Computed values

According to DFT (r2SCAN), wurtzite AlN with Y on 4.17% of the cation sites (stress-free, one quasi-random Al46Y2N48 cell, uniform polarization reversal through the layered hexagonal structure) has a spontaneous polarization (half the charge switched along c) of 131.3 μC/cm². According to r²SCAN+rVV10, initially bare NiAl(110), after adsorbing 1.1 O per nm² (0.92 nm² cell) has a mean Bader charge before the modification (surface Ni bonded to 1 O of the added atoms) of -1.81 e, a mean Bader charge after the modification (surface Ni bonded to 1 O of the added atoms) of -1.16 e, a mean length of the intact back bonds to Al before the modification (surface Ni bonded to 1 O of the added atoms) of 2.448 Å and a mean length of the intact back bonds to Al after the modification (surface Ni bonded to 1 O of the added atoms) of 2.484 Å. At the HSE06 ΔSCF on r²SCAN geometries level, an O atom (neighbours Ga at 1.83 Å (which has 4 O), Zn at 2.04 Å (4 O), In at 2.13 Å (5 O), Zn at 2.32 Å (4 O); 2.01 Å from the defect) at an O vacancy (charge +2; the missing O was bonded to 1 In, 1 Ga and 2 Zn; nearest metals Zn at 1.9 Å, In at 2.4 Å, Zn at 2.8 Å, Ga at 2.8 Å and Ga at 3.6 Å) in a-In–Ga–Zn–O with cation ratio In:Ga:Zn = 2:1:1 (remark: not checked against measurements; a learned potential made the glass; includes a lasting rearrangement of the glass; without the cell's charged background, about 0.2 eV higher per unit of positive charge) shows a core-level O 1s binding-energy shift (relative to its element's mean in the defect-free film) of 0.85 eV. At the hybrid DFT (HSE06) level, elemental sodium (Im-3m, No. 229) (crystal structure from r2SCAN) shows a ballistic conductance per area (across the (001) plane) of 0.526 ×10¹⁵ S/m², a ballistic conductance per area (across the (110) plane) of 0.525 ×10¹⁵ S/m² and a ballistic conductance per area (across the (111) plane) of 0.526 ×10¹⁵ S/m². At the PBE0-D3(BJ)//ωB97X-D3(BJ) level, the gas-phase dissociative electron attachment e⁻ + TaF5(PMe3) → TaF5⁻ + PMe3 (remark: not checked against measurements) shows a thermochemical threshold energy at 0 K of 0.19 eV. According to transition-state theory on HSE06-D3(BJ)//r²SCAN+rVV10, the reaction HfCl4 → HfCl3* + Cl* on amorphous MoO$_{3}$ with 4.1 OH/nm² (model of the native oxide on Mo) (1.46 nm² slab cell, gas phase at 10 Pa) (remark: r2SCAN+rVV10 missed its lab check on sticking probabilities; an upper limit; from a constrained structure, not a true saddle; one patch of a glass that a learned potential made; other bonds change too; the product can fall back, so it assumes a further step that takes 1 s; with estimated vibrations) has a log10 of the net rate per site in s⁻¹, ignoring competing reactions (150 °C) of -1.6, a log10 of the net rate per site in s⁻¹, ignoring competing reactions (250 °C) of -4.0, a log10 of the net rate per site in s⁻¹, ignoring competing reactions (350 °C) of -5.6 and a log10 of the net rate per site in s⁻¹, ignoring competing reactions (450 °C) of -6.7. At the DFT (r2SCAN) level, an O atom (bonded to 3 Ga; 3.85 Å from the defect) at interstitial H (charge +1; as a hydroxyl; nearest metals Ga at 2.4 Å, Ga at 2.5 Å, Ga at 2.6 Å, Ga at 2.6 Å and Ga at 2.7 Å) in amorphous Ga2O3 (remark: not checked against measurements; a learned potential made the glass; without the cell's charged background, about 0.2 eV higher per unit of positive charge; with the core hole its sign may differ) shows an initial-state O 1s binding-energy shift (relative to its element's mean in the defect-free film) of 0.32 eV and an initial-state O 1s binding-energy shift (relative to the same atom without the defect) of 0.00 eV. According to hybrid DFT (HSE06), a Si substitutional on In in zinc-blende indium monophosphide (F-43m, No. 216) (ground-state structure at each charge state q) has an isotropic principal value of the elastic dipole (positive if it expands the crystal) (charge +1, Fermi level at the valence band top) of -6.8 eV. According to ωB97X-D3(BJ), gaseous B(SiMe3)Cl2⁻ (doublet, anion of: dichloro(trimethylsilyl)borane) has a B-Si distance of 1.960 Å, a B-Cl distance (center to ligand) of 1.848 Å, a Cl-B-Cl angle of 113 degrees, a smallest Cl-B-Si angle of 118 degrees and a largest Cl-B-Si angle of 119 degrees. According to ωB97X-D3(BJ), the gas-phase ligand exchange Mo(CH2CHCH2)Cp(CO)2 + AlCl3 → Mo(CH2CHCH2)Cl(CO)2 + AlCpCl2 has a Mo-Cl distance (new bond in the first product) of 2.30 Å, a Mo-Cl Mayer bond order (new bond in the first product) of 0.95, a Hirshfeld charge on the Mo in the first product of 0.48 e, a Al-C distance (new bond in the second product) of 2.19 Å, a Al-C Mayer bond order (new bond in the second product) of 2.18 and a Hirshfeld charge on the Al in the second product of 0.46 e. At the optB86b-vdW level, a parallel-stacked HfSe$_{2}$ (top)/ZrSe$_{2}$ (bottom) bilayer in the AbC BcA configuration (bottom-up stacking notation, uppercase anions, strained into a commensurate 1×1 cell) (remark: not checked against measurements) shows a valence band maximum relative to the vacuum above of -5.608 eV and a conduction band minimum relative to the vacuum above of -5.334 eV. According to rev-vdW-DF2, Ti(NH)F$_{4}$ adsorbed on the N/Ti-terminated TiN(100) surface (remark: this method missed its lab check) has a formation energy (against Ti(s), HF(g), NH3(g) and H2(g)) of -8.95 eV.